Calculated properties

CaNi2Sb2 [I4/mmm], 121Sb Mössbauer spectrum; r²SCAN; Sb isomer shift relative to InSb: 1.39 mm/s; Sb Mössbauer quadrupole coupling constant e²qQ: -8.93 mm/s; EFG V<sub>zz</sub> (Sb): 20.4 ×10²¹ V/m²; Sb-site field-gradient asymmetry parameter: 0.00
Rb2MgGaSb2 [Ibam], 121Sb Mössbauer spectrum; r2SCAN+rVV10; Sb isomer shift relative to InSb: 0.62 mm/s; Sb Mössbauer quadrupole coupling constant e²qQ: -6.58 mm/s; EFG V<sub>zz</sub> (Sb): 15.0 ×10²¹ V/m²; Sb-site field-gradient asymmetry parameter: 0.92
CuMgSbSe<sub>3</sub> [P2<sub>1</sub>/m], 121Sb Mössbauer parameters; r²SCAN; Sb isomer shift relative to InSb: -6.73 mm/s; Sb Mössbauer quadrupole coupling constant e²qQ: 6.79 mm/s; EFG V<sub>zz</sub> (Sb): -15.5 ×10²¹ V/m²; Sb-site field-gradient asymmetry parameter: 0.23
GeIr<sub>2</sub>Sb [Pmc2<sub>1</sub>], 121Sb Mössbauer parameters; r²SCAN; Sb isomer shift relative to InSb: 2.30 mm/s; Sb Mössbauer quadrupole coupling constant e²qQ: 4.22 mm/s; EFG V<sub>zz</sub> (Sb): -9.62 ×10²¹ V/m²; Sb-site field-gradient asymmetry parameter: 0.91
Ag<sub>4</sub>As<sub>3</sub>SbSr<sub>2</sub> [P-4m2], 121Sb Mössbauer parameters; r²SCAN; Sb isomer shift relative to InSb: -1.97 mm/s; Sb Mössbauer quadrupole coupling constant e²qQ: 11.86 mm/s; EFG V<sub>zz</sub> (Sb): -27.1 ×10²¹ V/m²; Sb-site field-gradient asymmetry parameter: 0.00
GeSb<sub>3</sub>Ti<sub>5</sub> [P6<sub>3</sub>/mcm], 121Sb Mössbauer parameters; r²SCAN; Sb isomer shift relative to InSb: 1.81 mm/s; Sb Mössbauer quadrupole coupling constant e²qQ: 3.69 mm/s; EFG V<sub>zz</sub> (Sb): -8.41 ×10²¹ V/m²; Sb-site field-gradient asymmetry parameter: 0.96
AgAu<sub>2</sub>Sb [Pmc2<sub>1</sub>], 121Sb Mössbauer parameters; r²SCAN; Sb isomer shift relative to InSb: -2.36 mm/s; Sb Mössbauer quadrupole coupling constant e²qQ: 1.35 mm/s; EFG V<sub>zz</sub> (Sb): -3.08 ×10²¹ V/m²; Sb-site field-gradient asymmetry parameter: 0.65
InPt<sub>7</sub>Sb<sub>2</sub> [I4/mmm], 121Sb Mössbauer parameters; r²SCAN; Sb isomer shift relative to InSb: 2.51 mm/s; Sb Mössbauer quadrupole coupling constant e²qQ: 1.44 mm/s; EFG V<sub>zz</sub> (Sb): -3.29 ×10²¹ V/m²; Sb-site field-gradient asymmetry parameter: 0.00
CaPt7Sb2P2 [I4/mmm], 121Sb Mössbauer spectrum; r²SCAN; Sb isomer shift relative to InSb: -1.26 mm/s; Sb Mössbauer quadrupole coupling constant e²qQ: 5.73 mm/s; EFG V<sub>zz</sub> (Sb): -13.1 ×10²¹ V/m²; Sb-site field-gradient asymmetry parameter: 0.00
Rb5LiSb2 [P63/mmc], 121Sb Mössbauer spectrum; r2SCAN+rVV10; Sb isomer shift relative to InSb: 0.86 mm/s; Sb Mössbauer quadrupole coupling constant e²qQ: 0.62 mm/s; EFG V<sub>zz</sub> (Sb): -1.40 ×10²¹ V/m²; Sb-site field-gradient asymmetry parameter: 0.00
CSbScY<sub>2</sub> [P4/mmm], 121Sb Mössbauer parameters; r²SCAN; Sb isomer shift relative to InSb: 1.84 mm/s; Sb Mössbauer quadrupole coupling constant e²qQ: 3.66 mm/s; EFG V<sub>zz</sub> (Sb): -8.35 ×10²¹ V/m²; Sb-site field-gradient asymmetry parameter: 0.00
Hf<sub>2</sub>SbSe<sub>6</sub> [C2/m], 121Sb Mössbauer parameters; r2SCAN+rVV10; Sb isomer shift relative to InSb: -3.46 mm/s; Sb Mössbauer quadrupole coupling constant e²qQ: -2.43 mm/s; EFG V<sub>zz</sub> (Sb): 5.55 ×10²¹ V/m²; Sb-site field-gradient asymmetry parameter: 0.15
Au<sub>8</sub>Ca<sub>3</sub>Sb [R3m], 121Sb Mössbauer parameters; r²SCAN; Sb isomer shift relative to InSb: -2.89 mm/s; Sb Mössbauer quadrupole coupling constant e²qQ: -0.64 mm/s; EFG V<sub>zz</sub> (Sb): 1.46 ×10²¹ V/m²; Sb-site field-gradient asymmetry parameter: 0.00
Cl<sub>6</sub>HgSbV [P312], 121Sb Mössbauer parameters; r2SCAN+rVV10; Sb isomer shift relative to InSb: -10.25 mm/s; Sb Mössbauer quadrupole coupling constant e²qQ: -1.02 mm/s; EFG V<sub>zz</sub> (Sb): 2.33 ×10²¹ V/m²; Sb-site field-gradient asymmetry parameter: 0.00
FeGd<sub>2</sub>O<sub>7</sub>Sb [Imma], 121Sb Mössbauer parameters; r²SCAN; Sb isomer shift relative to InSb: 7.86 mm/s; Sb Mössbauer quadrupole coupling constant e²qQ: -5.68 mm/s; EFG V<sub>zz</sub> (Sb): 13.0 ×10²¹ V/m²; Sb-site field-gradient asymmetry parameter: 0.35
InSbSe<sub>2</sub> [R-3m], 121Sb Mössbauer parameters; r2SCAN+rVV10; Sb isomer shift relative to InSb: -7.14 mm/s; Sb Mössbauer quadrupole coupling constant e²qQ: 0.76 mm/s; EFG V<sub>zz</sub> (Sb): -1.74 ×10²¹ V/m²; Sb-site field-gradient asymmetry parameter: 0.00
Li2PdSb [F-43m], 121Sb Mössbauer spectrum; r²SCAN; Sb isomer shift relative to InSb: 1.77 mm/s; Sb Mössbauer quadrupole coupling constant e²qQ: 0.00 mm/s
MnSbTi [Pnma], 121Sb Mössbauer parameters; r²SCAN; Sb isomer shift relative to InSb: 2.32 mm/s; Sb Mössbauer quadrupole coupling constant e²qQ: -2.93 mm/s; EFG V<sub>zz</sub> (Sb): 6.68 ×10²¹ V/m²; Sb-site field-gradient asymmetry parameter: 0.27
Ba2PrSbO6 [Fm-3m], 121Sb Mössbauer spectrum; r²SCAN; Sb isomer shift relative to InSb: 8.30 mm/s; Sb Mössbauer quadrupole coupling constant e²qQ: 0.00 mm/s
FNiSb [Pmn2<sub>1</sub>], 121Sb Mössbauer parameters; r²SCAN; Sb isomer shift relative to InSb: -1.75 mm/s; Sb Mössbauer quadrupole coupling constant e²qQ: 14.46 mm/s; EFG V<sub>zz</sub> (Sb): -33.0 ×10²¹ V/m²; Sb-site field-gradient asymmetry parameter: 0.42
SbTa<sub>5</sub> [Cmmm], 121Sb Mössbauer parameters; r²SCAN; Sb isomer shift relative to InSb: 3.08 mm/s; Sb Mössbauer quadrupole coupling constant e²qQ: 2.24 mm/s; EFG V<sub>zz</sub> (Sb): -5.11 ×10²¹ V/m²; Sb-site field-gradient asymmetry parameter: 0.29
LaFe4Sb12 [Im-3], 121Sb Mössbauer spectrum; r²SCAN; Sb isomer shift relative to InSb: -0.55 mm/s; Sb Mössbauer quadrupole coupling constant e²qQ: 7.84 mm/s; EFG V<sub>zz</sub> (Sb): -17.9 ×10²¹ V/m²; Sb-site field-gradient asymmetry parameter: 0.39
La<sub>6</sub>SbTe<sub>5</sub> [C2/m], 121Sb Mössbauer parameters; r2SCAN+rVV10; Sb isomer shift relative to InSb: 1.25 mm/s; Sb Mössbauer quadrupole coupling constant e²qQ: -0.18 mm/s
Rh<sub>2</sub>SbSn [Pmn2<sub>1</sub>], 121Sb Mössbauer parameters; r²SCAN; Sb isomer shift relative to InSb: 1.34 mm/s; Sb Mössbauer quadrupole coupling constant e²qQ: 4.30 mm/s; EFG V<sub>zz</sub> (Sb): -9.80 ×10²¹ V/m²; Sb-site field-gradient asymmetry parameter: 0.85